Computed values

According to r2SCAN, an O atom (bonded to 1 In and 3 Zn; 3.33 Å from the defect) at interstitial H (charge -1; as H on metal; nearest metals Ga at 1.8 Å, In at 1.9 Å, Ga at 2.6 Å, In at 2.8 Å and Zn at 3.5 Å) in a-InGaZnO$_4$ model prepared by cooling at 3 K/ps (remark: such values missed their lab check; a learned potential made the glass; usually not the lowest form at this charge; includes a lasting rearrangement of the glass) has a ¹⁷O quadrupolar coupling constant C_Q of -3.36 MHz and a η (EFG) of 0.66.

According to r2SCAN, an O atom (bonded to 1 In and 3 Zn; 2.81 Å from the defect) at interstitial H (charge -1; as H on metal; nearest metals Zn at 1.6 Å, Zn at 1.7 Å, Ga at 2.5 Å, Zn at 2.5 Å and Ga at 3.0 Å) in amorphous InGaZnO_x (In/Ga/Zn molar ratio 2/1/3) (remark: such values missed their lab check; a learned potential made the glass; usually not the lowest form at this charge) has a ¹⁷O quadrupolar coupling constant C_Q of -3.19 MHz and a η (EFG) of 0.40.